First-principles data

Within rev-vdW-DF2//r²SCAN+rVV10, the etch step *Mg + *OH + HCl(g) → *Mg-Cl + H2O(g) (HCl turning OH into H2O; once the site has reacted with 1 HCl) on clean MgO(100) surface (1.41 nm² cell) (remark: not checked against measurements; includes a rearrangement after desorption; the product is barely a minimum) is found to have a desorption energy of the gaseous product of 0.25 eV.
The etch step Cl2(g) → 2 Cl (together on the site's own Si), with the surface's Ge-Si (the named bond) and Si-Cl parted, and Ge-Cl formed (the first reaction of Cl2 near the Si-Ge back bond of (*Ge)(*Si)SiCl2; once the site has reacted with 1 Cl2) on Si$_{0.5}$Ge$_{0.5}$(100)(2×1) with one Cl per dimer atom (1.22 nm² cell) was studied in HSE06-D3(BJ)//r²SCAN+rVV10 (remark: r2SCAN+rVV10 missed its lab check on barriers; a higher saddle may lie on the way; another bond may react more easily; includes the strain of a crowded layer; one random arrangement of the alloy), where its activation barrier (from the adsorbed state) equals 0.90 eV, its transition-state energy (relative to the separated reactants) equals 0.68 eV, its reverse barrier equals 2.84 eV and its overall barrier (largest rise from any state to a later one) equals 0.90 eV.
Rh migration by the vacancy mechanism in Mo3Si (Pm-3n) (on Mo's site, paired with a vacancy of Mo) was studied in optB86b-vdW on r²SCAN geometries (remark: not checked against measurements), where its solute-vacancy binding energy (positive if they attract) equals 0.77 eV.
Within PBEsol ΔSCF on r²SCAN+rVV10 geometries, a C atom (bonded to 2 H, N and C; one of 4 alike) of intact adsorbed Zr(NEtMe)4 on am-Al$_2$O$_3$ with a surface OH concentration of 7.2 per nm² (coverage 0.45 per nm²) (remark: not checked against measurements; one small patch, and a learned potential made the glass; the surface is metastable, as it has a lower form; at best metastable, as a reacted form is lower; a bond of the surface opens) is found to have a core-level C 1s binding-energy shift (relative to C bonded to 2 H, N and C in gaseous Zr(NEtMe)4) of -0.09 eV.
The etch step (*Si)2SiBr2 + Br(g) → (*Si)SiBr3 + *Si• (Br• breaking the Si-Si back bond; once the site has reacted with 1 HBr) on Si(100)-(2×1) surface with every surface dimer terminated by one H per atom (1.18 nm² cell) was studied in HSE06-D3(BJ)//r²SCAN+rVV10 (remark: this method missed its lab check on barriers; a barrierless path may exist; a structure isn't fully relaxed; its electronic state is in doubt; semilocal DFT tends to lower or remove radicals' barriers; the path was followed in a higher electronic state), where its activation barrier (from the start of the path) equals -0.05 eV, its reverse barrier equals 0.37 eV and its overall barrier (largest rise from any state to a later one) equals 0.00 eV.
Within HSE06 hybrid DFT, La on Zr's site next to a vacancy of O in monoclinic ZrO2 (P21/c) (charge -2, spin 1/2, on the O site with 3 Zr at a mean 2.09 Å, about C1 symmetry, nucleus: Zr with 6 O at 2.05 to 2.35 Å, 3.31 Å from the atom with the most spin) (remark: hardly checked against measurements for such a metal; the orbital term is left out, and may be large; the isotropic part lacks core polarization) is found to have an axial ⁹¹Zr hyperfine coupling b (A∥ = a + 2b) of 3.11 MHz.
The reaction CCTBA → CO* + C11H10Co2O5* (dissociative adsorption) on m-HfO$_2$($\bar{1}$11) (clean) (1.31 nm² cell) was studied in HSE06-D3(BJ)//r²SCAN+rVV10 (remark: not checked against measurements; a more strongly bound state lies off this path), where its adsorption energy before reaction (negative if bound) equals -1.32 eV.
Within r2SCAN meta-GGA, an O atom (bonded to 3 Ga and 1 Zn; 3.32 Å from the defect) at interstitial H (charge -1; as a hydroxyl; nearest metals Ga at 2.4 Å, Zn at 2.5 Å, Zn at 2.5 Å, Ga at 2.6 Å and Ga at 2.7 Å) in amorphous gallium zinc oxide with an atomic Ga:Zn ratio of 5:1 (remark: not checked against measurements; a learned potential made the glass; metals trap two of the electrons; includes a lasting rearrangement of the glass; without the cell's charged background, about 0.2 eV higher per unit of positive charge; with the core hole its sign may differ) is found to have an initial-state O 1s binding-energy shift (relative to its element's mean in the defect-free film) of 0.43 eV and an initial-state O 1s binding-energy shift (relative to the same atom without the defect) of 0.46 eV.
Within r²SCAN on r²SCAN+rVV10 geometries, a C atom (in a molecule with no bond to the surface; bonded to 3 H and Si; one of 2 alike) of intact adsorbed SiMe2(OMe)2 on α-cristobalite SiO2(101) with 4.9 single silanols per nm² (coverage 0.61 per nm²) is found to have a Bader charge of C (ground state) of -0.71 e, a Bader charge of C (with the core hole, counting its charge) of -1.41 e, an adsorbate's gain of Bader electrons with the core hole (which overstates the charge transfer) of 0.05 and a range of the initial-state C 1s shifts over the like atoms (highest less lowest) of 0.29 eV.
An O atom (bonded to 2 In and 1 Ga; 3.87 Å from the defect) at an O vacancy (charge 0; the missing O was bonded to 3 Ga; nearest metals Ga at 1.6 Å, Ga at 2.0 Å, Ga at 2.1 Å, In at 3.3 Å and Ga at 3.4 Å) in amorphous indium gallium oxide with an atomic In:Ga ratio of 1:2 was studied in r2SCAN meta-GGA (remark: not checked against measurements; a learned potential made the glass; includes a lasting rearrangement of the glass; with the core hole its sign may differ), where its initial-state O 1s binding-energy shift (relative to its element's mean in the defect-free film) equals 0.05 eV and its initial-state O 1s binding-energy shift (relative to the same atom without the defect) equals 0.19 eV.
Pt on Al's site in OsAl (Pm-3m) (rich limits set by the pure elements or spontaneous vacancies, ignoring other compounds) was studied in PBEsol on r²SCAN geometries (remark: not checked against measurements), where its solution energy (Os-rich, Pt from bulk Pt) equals 0.95 eV and its solution energy (Al-rich, Pt from bulk Pt) equals 1.65 eV.
a-In-Sn-O with an In:Sn atomic ratio of 5:1 was studied in r2SCAN meta-GGA (remark: a learned potential made the glass; this method missed its lab check), where its density equals 6.92 g/cm³.
Beryllium diffusion by exchange with a vacancy in molybdenum disilicide (MoSi$_2$) (I4/mmm, no. 139) (on Si's site, paired with a vacancy of Si) was studied in RPBE on r²SCAN geometries (remark: not checked against measurements; may not be converged with the cell's size), where its solute-vacancy binding energy (positive if they attract) equals -0.45 eV.
Within LAK on r²SCAN geometries, an O atom (bonded to 3 Ga; 3.10 Å from the defect) at interstitial H (charge -1; as H on metal; nearest metals Ga at 1.5 Å, Ga at 2.4 Å, Ga at 3.1 Å, Ga at 3.2 Å and Ga at 3.3 Å) in amorphous Ga$_2$O$_3$ (remark: such values missed their lab check; a learned potential made the glass; usually not the lowest form at this charge) is found to have a quadrupole coupling C_Q of ¹⁷O of 5.09 MHz.
a free-standing (112) film of 8 cation layers cut from tetragonal (P42/nmc) Hf0.5Zr0.5O2 (indexed on a 3.6 × 3.6 × 5.2 Å cell, Hf and Zr in alternate planes, with 3 × (O added as a peroxide) on each face per 37 Å² cell) was studied in r²SCAN+rVV10 (remark: not checked against measurements), where its change from the bulk in the spacing between cation layers 7 and 8 (counted from the face with the higher vacuum level) equals -1.4 %.
Within r²SCAN+rVV10//rev-vdW-DF2, the reaction MoO2(acac)2* → MoO(acac)2* + O* on Mo(321) precovered with 5.4 CH3 per nm² (1.67 nm² cell, acac: acetylacetonate) (remark: the same calculation in rev-vdW-DF2 missed its lab check on clean surfaces' barriers; the layer rearranges into a higher form than its reference, and a lower one may exist; the barrier may be far too high, as the path may not begin at the reactant's lowest pose; the search may have missed a lower arrangement of the layer) is found to have an activation barrier from the adsorbed reactant of 1.69 eV.
Within ωB97X-D3(BJ), the gas-phase ligand exchange Rh(C2H4)2(acac) + AlCl3 → Rh(C2H4)2Cl + Al(acac)Cl2 (acac: acetylacetonate) is found to have a reaction entropy at 298 K and 1 bar of 17.6 J/(mol K) and a zero-point contribution to the reaction enthalpy of -0.2 kJ/mol.
the aqueous equilibrium [Ru(C2H3N3)(H2O)5]²⁺ + C2H3N3 ⇌ [Ru(C2H3N3)2(H2O)4]²⁺ + H2O (ligand, in any protonation state: 1,2,4-triazole) was studied in PBE0-D3(BJ)/SMD//B3LYP-D4 with 12 explicit outer waters (remark: the same calculation in ωB97M-V/SMD missed its lab check; the method's mean absolute error on like measurements is 3.3 log units), where its log10 of the binding constant at 25 °C equals 9.4.
An In atom (neighbours O at 2.10, 2.15, 2.16 and 2.23 Å; H at 1.86 Å; nearest metal Zn at 3.10 Å; 1.86 Å from the defect) at an O vacancy holding one H (charge 0; as H on metal; the missing O was bonded to 3 In; nearest metals In at 2.1 Å, In at 2.1 Å, In at 2.2 Å, In at 3.1 Å and Zn at 3.5 Å) in amorphous indium zinc oxide with an atomic In:Zn ratio of 5:1 was studied in HSE06 on r²SCAN geometries (remark: not checked against measurements; a learned potential made the glass; the structure isn't a minimum in HSE06; it may ionize in a larger cell; this method's Ga and In couplings were 30 to 70% too small in two measured radicals; the isotropic part lacks core polarization; this form is never the stable one in HSE06), where its isotropic ¹¹⁵In hyperfine coupling equals 236 MHz, its principal ¹¹⁵In hyperfine value (smallest in size) equals 224 MHz, its principal ¹¹⁵In hyperfine value (middle in size) equals 225 MHz and its principal ¹¹⁵In hyperfine value (largest in size) equals 258 MHz.
Within r²SCAN on HSE06 geometries, oxygen replacing arsenic neighboring sulfur replacing arsenic in zinc blende gallium arsenide (charge +1, spin 1/2, about Cs symmetry, nucleus: As with 4 Ga at 2.45 to 2.47 Å, 10.12 Å from the atom with the most spin) (remark: this charge is never the stable one; rough, as it's sensitive to the k-mesh) is found to have a quadrupole coupling eQVzz/h of ⁷⁵As of -9.36 MHz.
Cp adsorbed on Ir(111) precovered with 3.9 N per nm² (1.03 nm² cell) was studied in r²SCAN+rVV10//rev-vdW-DF2 (remark: the same calculation in rev-vdW-DF2 missed its lab check on clean surfaces), where its formation energy (against CH4(g) and H2(g)) equals 4.50 eV and its change in adsorption energy from the clean surface (positive if weaker) equals 0.45 eV.
Within HSE06 hybrid DFT, Mg on Ga's site with added H near the interface of pseudomorphic Al0.25Ga0.75N on GaN(0001) (4.0 Å into the Al0.25Ga0.75N from interface 1, the Ga face, (0001), of GaN against Al0.25Ga0.75N) (remark: one site in one model; not checked against measurements) is found to have a passivation reaction energy (negative if exothermic) exchanging atoms with H2 molecules (Fermi level at mid-gap of GaN) of -0.08 eV.
Iron replacing gallium neighboring indium replacing gallium in hexagonal gallium nitride (charge 0, spin 5/2, about Cs symmetry, nucleus: In with 4 N at 2.10 to 2.11 Å, part of the defect, 3.21 Å from the atom with the most spin) was studied in r²SCAN on HSE06 geometries, where its quadrupole coupling eQVzz/h of ¹¹⁵In equals 27.6 MHz and its net spin on the atom (in its Voronoi cell) equals 0.009 electrons.
Within HSE06 hybrid DFT, interstitial H in amorphous In-Sn oxide (In:Sn = 9:1) (mean over 9 sites with 3 In around the hydroxyl's O) (remark: a learned potential made the glass; not checked against measurements) is found to have a lowest single-hop barrier (charge +1, the proton moves to another O) of 0.66 eV.